Simulation summary

The (10-10) face of Tl8TiO6 (thallium titanium oxide) in R-3 was studied in r²SCAN+rVV10 (remark: perhaps lowered by a distortion), where its E_surf equals 0.34 J/m². Within HSE06, FH5K6S4Si2 in C2 is found to have a calculated band gap Eg of 4.90 eV. Within r²SCAN+rVV10, the (10-11) face of CaGa15Sb15Te in R3m is found to have an E_surf of 0.62 J/m². Sn(BF4)2 in C2/m was studied in HSE06, where its calculated Eg^dir equals 6.70 eV and its calculated band gap with SOC equals 6.26 eV. LiMg3NiO5 (lithium magnesium nickel oxide) in Cm was studied in r²SCAN+U, where its maximum on-site magnetic moment equals 0.96 Bohr magnetons, its saturation magnetisation μ_0M_s equals 0.00 T and its energy advantage of parallel spin alignment over the best alternative arrangement equals -86 meV per magnetic atom. Within r²SCAN+rVV10, chalcopyrite Ga0.5Al0.5P is found to have a magnetization M of 0.00 μB/atom. vanadium dioxyfluoride in P2_12_12_1 was studied in r²SCAN+rVV10, where its magnetization M equals 0.00 μB/atom. Within a learned potential (on structures that it relaxed and DFT didn't), CrO5P in P4/n (ion: H, by: interstitial, directions: 3) is found to have a MLFF-predicted migration energy Em for 3D diffusion of H_i of 0.22 eV. Ag8EuGa8Hg15S32 in P-4 was studied in r²SCAN (remark: the magnetic order is undecided), where its magnetization M equals 0.11 μB/atom. the Ta-Nb-W-Os compound Ta2NbW5Os in C2/m was studied in r²SCAN, where its E_f equals -0.16 eV per atom. Cs23AlTh12Se36 in Cm was studied in HSE06, where its E_f equals -1.70 eV per atom. Within HSE06, c-zirconium(IV) nitride is found to have a calculated Eg^dir of 1.56 eV, a density of 7.16 g/cm^3 and an energy above the lowest-energy combination of other phases of 58 meV per atom. Experimentally, it has a band gap of 1.6 eV (cubic (c-Zr3N4)) and a density of 7.15 g/cm³ (cubic (c-Zr3N4)).